Calculated properties

Calculations on Zr6MoWN12 [Cm, No. 8] (ε_[010] = +1%, uniaxial) with PET-MAD-S 1.6 (machine-learned potential) yield an E_strained − E_unstrained of 1.317 meV per atom and a uniaxial stress (+ tensile, − compressive) of 3.352 GPa.

With DFT-LDA, we obtain for Al4GaNP4 [Imm2, No. 44] (ε_[001] = +1%, uniaxial) a directionally averaged hole effective mass (harmonic mean) of 0.418 m₀.

Calculations on Ti6CO2 [P-31m, No. 162] with HSE yield a bulk modulus of 207 GPa.

Calculations on Cu5CoPd3Pt [Pmm2, No. 25] with r²SCAN yield a mean atomic volume of 13 Å3/atom.

With HSE06+BSE, we obtain for C2H6Cl2SO [P21, No. 4] a lowest direct exciton binding energy of 2.509 eV and an energy of the first bright exciton of 2.734 eV.

With HSE, we obtain for InGaS3 [P61] (-2% biaxial strain in the (0001) plane) an out-of-plane strain ε⊥ for the (0001) orientation of 1.262 %.

With DFT-LDA, we obtain for GaPd6Te [P4/mmm, No. 123] a near-Fermi-level density of states (DOS, window half-width ≈ 0.2 eV) of 0.578 states/eV per atom.

Calculations on RbLi2BrCl2 [Immm, No. 71] (ε_[010] = +0.8%, uniaxial) with HSE yield a unit-cell parameter a of 4.216 Å, a lattice parameter b of 5.453 Å, a length of lattice vector c of 13.00 Å, a crystallographic density Dx of 2.779 g/cm3, a mean nearest-neighbour (NN) spacing of 2.610 Å and a distance from rubidium to the closest atom in its first coordination shell of 3.446 Å.

With vdW-DF-C09, we obtain for Ta2Pt [I4/mmm, No. 139] a near-Fermi-level density of states (DOS, window half-width ≈ 0.2 eV) of 0.942 states/eV per atom and a ⟨vF⟩ of 3.988 10⁵ m/s.

Calculations on CaLaCo4As4 [P4/mmm, No. 123] with SevenNet-0 (machine-learned potential) yield a mean atomic volume of 17 Å3/atom.

Calculations on CdGeTe2 [P4/mmm, No. 123] with DFT-LDA yield a near-Fermi-level density of states (DOS, window half-width ≈ 0.2 eV) of 0.352 states/eV per atom and a ⟨vF⟩ of 3.825 10⁵ m/s.

Calculations on stannite Cu2HgSiTe4 [I-42m, No. 121] (ε_[100] = -1%, uniaxial) with HSE yield a mean atomic volume of 28 Å3/atom.